First-principles data

H_i in a-In-Ga-Zn-O (In:Ga:Zn = 1:2:1), N = 171 atoms, sample 7 / DD-PBE0 + transition-state theory with r2SCAN prefactors (remark: a learned potential made the glass; the activation energy is too high, to judge by measurements) / activation energy of diffusion for the defect in the +1 charge state, 100–400 °C 1.11 eV / log₁₀(D₀ / cm² s⁻¹) for charge state +1, 100–400 °C -1.7
an O vacancy in amorphous In-Ga-Zn oxide (In:Ga:Zn = 2:3:1), 174-atom sample no. 7 / HISS + transition-state theory with r2SCAN prefactors (remark: a learned potential made the glass; not checked against measurements; a lower path may be missing) / activation energy of diffusion for the defect in the +2 charge state, 100–400 °C 1.64 eV / log₁₀(D₀ / cm² s⁻¹) for charge state +2, 100–400 °C -1.5
hydrogen interstitial (H_i) in amorphous Ga-Zn oxide with Ga:Zn = 1:1, N = 162 atoms, sample 1 / DD-PBE0 + transition-state theory with r2SCAN prefactors (remark: a learned potential made the glass; the activation energy is too high, to judge by measurements) / activation energy of diffusion for the defect in the +1 charge state, 100–400 °C 1.39 eV / log₁₀(D₀ / cm² s⁻¹) for charge state +1, 100–400 °C -0.3
V_O defect in amorphous InGaZnO4 generated with a cooling rate of 3 K/ps, N = 168 atoms, sample 3 / DD-PBE0 + transition-state theory with r2SCAN prefactors (remark: a learned potential made the glass; not checked against measurements) / activation energy of diffusion for the defect in the +2 charge state, 100–400 °C 1.36 eV / log₁₀(D₀ / cm² s⁻¹) for charge state +2, 100–400 °C -1.1
H_i in a-In-Ga-Zn-O (In:Ga:Zn = 2:1:2), N = 161 atoms, sample 6 / HISS + transition-state theory with r2SCAN prefactors (remark: a learned potential made the glass; the activation energy is too high, to judge by measurements) / activation energy of diffusion for the defect in the +1 charge state, 100–400 °C 1.48 eV / log₁₀(D₀ / cm² s⁻¹) for charge state +1, 100–400 °C -1.6
interstitial H in amorphous In-Zn oxide (In:Zn = 5:1), 174-atom sample no. 7 / HISS + transition-state theory with r2SCAN prefactors (remark: a learned potential made the glass; the activation energy is too high, to judge by measurements) / activation energy of diffusion for the defect in the +1 charge state, 100–400 °C 1.34 eV / log₁₀(D₀ / cm² s⁻¹) for charge state +1, 100–400 °C -1.0
H_i in a-In-Ga-Zn-O (In:Ga:Zn = 3:2:1), N = 174 atoms, sample 1 / DD-PBE0 + transition-state theory with r2SCAN prefactors (remark: a learned potential made the glass; the activation energy is too high, to judge by measurements) / activation energy of diffusion for the defect in the +1 charge state, 100–400 °C 1.24 eV / log₁₀(D₀ / cm² s⁻¹) for charge state +1, 100–400 °C -1.4
H_i in a-In-Ga-Zn-O (In:Ga:Zn = 2:2:1), N = 168 atoms, sample 4 / HSE06 + transition-state theory with r2SCAN prefactors (remark: a learned potential made the glass; the activation energy is too high, to judge by measurements) / activation energy of diffusion for the defect in the +1 charge state, 100–400 °C 1.20 eV / log₁₀(D₀ / cm² s⁻¹) for charge state +1, 100–400 °C -2.3
hydrogen interstitial (H_i) in amorphous Ga-Zn oxide with Ga:Zn = 1:2, N = 156 atoms, sample 1 / HISS + transition-state theory with r2SCAN prefactors (remark: a learned potential made the glass; the activation energy is too high, to judge by measurements) / activation energy of diffusion for the defect in the +1 charge state, 100–400 °C 1.25 eV / log₁₀(D₀ / cm² s⁻¹) for charge state +1, 100–400 °C -1.9
H_i in a-In-Ga-Zn-O (In:Ga:Zn = 3:1:1), N = 168 atoms, sample 6 / HISS + transition-state theory with r2SCAN prefactors (remark: a learned potential made the glass; the activation energy is too high, to judge by measurements) / activation energy of diffusion for the defect in the +1 charge state, 100–400 °C 1.38 eV / log₁₀(D₀ / cm² s⁻¹) for charge state +1, 100–400 °C -1.9
H_i in a-In-Ga-Zn-O (In:Ga:Zn = 2:1:3), N = 162 atoms, sample 5 / HISS + transition-state theory with r2SCAN prefactors (remark: a learned potential made the glass; the activation energy is too high, to judge by measurements; the highest saddle's energy is only estimated) / activation energy of diffusion for the defect in the +1 charge state, 100–400 °C 1.58 eV / log₁₀(D₀ / cm² s⁻¹) for charge state +1, 100–400 °C -1.0
hydrogen interstitial (H_i) in amorphous In-Zn oxide with In:Zn = 2:1, N = 168 atoms, sample 8 / HISS + transition-state theory with r2SCAN prefactors (remark: a learned potential made the glass; the activation energy is too high, to judge by measurements; the highest saddle's energy is only estimated; corrected for the glass's own relaxation) / activation energy of diffusion for the defect in the +1 charge state, 100–400 °C 1.38 eV / log₁₀(D₀ / cm² s⁻¹) for charge state +1, 100–400 °C -0.6
hydrogen interstitial (H_i) in amorphous In-Zn oxide with In:Zn = 1:3, N = 153 atoms, sample 4 / HSE06 + transition-state theory with r2SCAN prefactors (remark: a learned potential made the glass; the activation energy is too high, to judge by measurements; the highest saddle's energy is only estimated) / activation energy of diffusion for the defect in the +1 charge state, 100–400 °C 1.01 eV / log₁₀(D₀ / cm² s⁻¹) for charge state +1, 100–400 °C -1.1
O-site vacancy in 1:2 In:Ga amorphous oxide (cation atomic ratio), N = 180 atoms, sample 3 / HISS + transition-state theory with r2SCAN prefactors (remark: a learned potential made the glass; not checked against measurements; the highest saddle's energy is only estimated) / activation energy of diffusion for the defect in the +2 charge state, 100–400 °C 1.07 eV / log₁₀(D₀ / cm² s⁻¹) for charge state +2, 100–400 °C -1.0
O-site vacancy in 1:1 In:Ga amorphous oxide (cation atomic ratio), N = 180 atoms, sample 2 / r2SCAN + transition-state theory (remark: a learned potential made the glass; not checked against measurements; corrected for the glass's own relaxation) / activation energy of diffusion for the defect in the +2 charge state, 100–400 °C 1.21 eV / log₁₀(D₀ / cm² s⁻¹) for charge state +2, 100–400 °C -2.0
oxygen vacancy in 1:3:6 amorphous In-Ga-Zn oxide (In:Ga:Zn cation ratio), N = 154 atoms, sample 3 / DD-PBE0 + transition-state theory with r2SCAN prefactors (remark: a learned potential made the glass; not checked against measurements; the highest saddle's energy is only estimated) / activation energy of diffusion for the defect in the +2 charge state, 100–400 °C 1.53 eV / log₁₀(D₀ / cm² s⁻¹) for charge state +2, 100–400 °C -1.2
an O vacancy in amorphous Ga-Zn oxide (Ga:Zn = 1:5), 150-atom sample no. 6 / DD-PBE0 + transition-state theory with r2SCAN prefactors (remark: a learned potential made the glass; not checked against measurements; corrected for the glass's own relaxation) / activation energy of diffusion for the defect in the +2 charge state, 100–400 °C 1.28 eV / log₁₀(D₀ / cm² s⁻¹) for charge state +2, 100–400 °C -1.6
interstitial H in amorphous Ga2O3, mean over samples / r2SCAN + transition-state theory (remark: a learned potential made the glass; the activation energy is too high, to judge by measurements) / activation energy of diffusion for the defect in the +1 charge state, 100–400 °C 1.27 eV
hydrogen interstitial (H_i) in amorphous In-Zn oxide with In:Zn = 1:2, N = 156 atoms, sample 2 / HSE06 + transition-state theory with r2SCAN prefactors (remark: a learned potential made the glass; the activation energy is too high, to judge by measurements; corrected for the glass's own relaxation) / activation energy of diffusion for the defect in the +1 charge state, 100–400 °C 1.33 eV / log₁₀(D₀ / cm² s⁻¹) for charge state +1, 100–400 °C -1.4
oxygen vacancy in 10:1:1 amorphous In-Ga-Zn oxide (In:Ga:Zn cation ratio), N = 177 atoms, sample 5 / HSE06 (relaxed in HSE06) + transition-state theory with r2SCAN prefactors (remark: a learned potential made the glass; not checked against measurements) / activation energy of diffusion for the defect in the +2 charge state, 100–400 °C 1.28 eV / log₁₀(D₀ / cm² s⁻¹) for charge state +2, 100–400 °C -2.8
H_i in a-In-Ga-Zn-O (In:Ga:Zn = 5:1:6), N = 162 atoms, sample 1 / HISS + transition-state theory with r2SCAN prefactors (remark: a learned potential made the glass; the activation energy is too high, to judge by measurements; the highest saddle's energy is only estimated) / activation energy of diffusion for the defect in the +1 charge state, 100–400 °C 1.08 eV / log₁₀(D₀ / cm² s⁻¹) for charge state +1, 100–400 °C -1.4
an O vacancy in amorphous In-Ga-Zn oxide (In:Ga:Zn = 4:2:3), mean over samples / DD-PBE0 + transition-state theory with r2SCAN prefactors (remark: a learned potential made the glass; not checked against measurements) / activation energy of diffusion for the defect in the +2 charge state, 100–400 °C 1.42 eV
O-site vacancy in 2:1 In:Ga amorphous oxide (cation atomic ratio), mean value over samples / DD-PBE0 + transition-state theory with r2SCAN prefactors (remark: a learned potential made the glass; not checked against measurements) / activation energy of diffusion for the defect in the +2 charge state, 100–400 °C 1.33 eV
interstitial H in amorphous In-Zn oxide (In:Zn = 1:5), 150-atom sample no. 6 / HSE06 + transition-state theory with r2SCAN prefactors (remark: a learned potential made the glass; the activation energy is too high, to judge by measurements; the highest saddle's energy is only estimated) / activation energy of diffusion for the defect in the +1 charge state, 100–400 °C 0.91 eV / log₁₀(D₀ / cm² s⁻¹) for charge state +1, 100–400 °C -2.1
an O vacancy in amorphous In-Ga-Zn oxide (In:Ga:Zn = 1:4:1), 174-atom sample no. 1 / r2SCAN + transition-state theory (remark: a learned potential made the glass; not checked against measurements; corrected for the glass's own relaxation; a lower path may be missing) / activation energy of diffusion for the defect in the +2 charge state, 100–400 °C 2.04 eV / log₁₀(D₀ / cm² s⁻¹) for charge state +2, 100–400 °C -3.2
H_i in a-In-Ga-Zn-O (In:Ga:Zn = 3:1:2), mean value over samples / HSE06 (relaxed in HSE06) + transition-state theory with r2SCAN prefactors (remark: a learned potential made the glass; the activation energy is too high, to judge by measurements) / activation energy of diffusion for the defect in the +1 charge state, 100–400 °C 1.22 eV
O-site vacancy in 2:1 Ga:Zn amorphous oxide (cation atomic ratio), N = 168 atoms, sample 2 / r2SCAN + transition-state theory (remark: a learned potential made the glass; not checked against measurements) / activation energy of diffusion for the defect in the +2 charge state, 100–400 °C 1.63 eV / log₁₀(D₀ / cm² s⁻¹) for charge state +2, 100–400 °C 0.7
oxygen vacancy in 2:1:1 amorphous In-Ga-Zn oxide (In:Ga:Zn cation ratio), N = 171 atoms, sample 3 / HSE06 + transition-state theory with r2SCAN prefactors (remark: a learned potential made the glass; not checked against measurements) / activation energy of diffusion for the defect in the +2 charge state, 100–400 °C 1.29 eV / log₁₀(D₀ / cm² s⁻¹) for charge state +2, 100–400 °C -0.3
O-site vacancy in 1:1 In:Zn amorphous oxide (cation atomic ratio), mean value over samples / DD-PBE0 + transition-state theory with r2SCAN prefactors (remark: a learned potential made the glass; not checked against measurements) / activation energy of diffusion for the defect in the +2 charge state, 100–400 °C 1.21 eV
O-site vacancy in 3:1 In:Ga amorphous oxide (cation atomic ratio), N = 180 atoms, sample 2 / HSE06 + transition-state theory with r2SCAN prefactors (remark: a learned potential made the glass; not checked against measurements) / activation energy of diffusion for the defect in the +2 charge state, 100–400 °C 1.72 eV / log₁₀(D₀ / cm² s⁻¹) for charge state +2, 100–400 °C -0.6
H_i in a-In-Ga-Zn-O (In:Ga:Zn = 1:3:2), N = 168 atoms, sample 1 / HISS + transition-state theory with r2SCAN prefactors (remark: a learned potential made the glass; the activation energy is too high, to judge by measurements; the highest saddle's energy is only estimated) / activation energy of diffusion for the defect in the +1 charge state, 100–400 °C 1.46 eV / log₁₀(D₀ / cm² s⁻¹) for charge state +1, 100–400 °C -1.0
interstitial H in amorphous In-Sn-Zn oxide (In:Sn:Zn = 3:1:2), 145-atom sample no. 4 / HSE06 + transition-state theory with r2SCAN prefactors (remark: a learned potential made the glass; the activation energy is too high, to judge by measurements) / activation energy of diffusion for the defect in the +1 charge state, 100–400 °C 1.08 eV / log₁₀(D₀ / cm² s⁻¹) for charge state +1, 100–400 °C -2.1